{"compound": "Pt2B", "space_group": "Pnnm", "method": "GGA-PBEsol", "mean density of states in a window of roughly ±0.4 eV centred on EF [states/eV per atom]": 0.310, "maximum phonon frequency at Γ (simulation cell) [cm⁻¹]": 640.5}
{"compound": "LuRu2P2", "space_group": "I4/mmm", "method": "SevenNet-0 (machine-learned potential)", "remark": "without LO-TO splitting", "highest-frequency Γ mode without LO–TO splitting [cm⁻¹]": 363}